DFT results

Task: estimate the PET-OMat-S (machine-learned potential) result for tetragonal LaMnSi3 (space group #107).
Answer: bulk modulus B_0 106 GPa

Q: What does DFT-PBEsol give for orthorhombic IrRhIn2 (space group #47)?
A: The bulk modulus B_0 is 187 GPa.

Q: What does PET-OMat-S (machine-learned potential) give for trigonal AgInSe2 (space group #156)?
A: The bulk modulus B_0 is 41 GPa.
Experiment gives AgInSe2 (chalcopyrite, I-42d) a bulk modulus of 42 GPa.

Q: What does PET-OMat-S (machine-learned potential) give for tetragonal IrNiIn4 (space group #123)?
A: The bulk modulus B_0 is 87 GPa.

Q: What does PET-OMat-S (machine-learned potential) give for trigonal SrAl2C2 (space group #164)?
A: The bulk modulus B_0 is 106 GPa.

Q: What does PBEsol+D3(BJ) give for orthorhombic K2Li4BiAs (space group #25)?
A: The bulk modulus B_0 is 21 GPa.

Q: What does MACE-MPA-0 (machine-learned potential) give for NbCoSi (space group P4/nmm)?
A: The bulk modulus B_0 is 198 GPa.

Q: What does SevenNet-l3i5 (machine-learned potential) give for cubic TaZrMn4 (space group #216)?
A: The bulk modulus B_0 is 180 GPa.

Task: estimate the MACE-MPA-0 (machine-learned potential) result for tetragonal TiMoCN (space group #99).
Answer: bulk modulus B_0 293 GPa

Q: What does PET-OMAD-S (machine-learned potential) give for trigonal Zr2VC2N (space group #164)?
A: The bulk modulus B_0 is 252 GPa.

Task: estimate the DFT-PBEsol result for MgHg2Zn2Te5 (space group I-4m2).
Answer: bulk modulus B_0 44 GPa

Task: estimate the MACE-MPA-0 (machine-learned potential) result for orthorhombic V5Ir (space group #65).
Answer: bulk modulus B_0 219 GPa